Calculated properties

* Ta_Zn-doped Zn<sub>2</sub>SnO<sub>4</sub> (P<sub>4122</sub>) at 6.25% site fraction, 1.5×10²¹ Ta/cm³, ordered neutral dopants, site coordinated by 6 O, undoped-host r2SCAN lattice, point symmetry 1: DFT-r2SCAN (remark: not checked against measurements) average Ta nearest-neighbor distance 2.107 angstrom, shortest Ta nearest-neighbor distance 1.908 angstrom, largest distance from Ta to a nearest neighbor 2.321 angstrom, deviation of the tantalum position from the ideal site 0.25 angstrom, spin magnetic moment per dopant atom 0.74 μB, mean NN distance d<sub>NN</sub> of the replaced atom (undoped host) 2.123 angstrom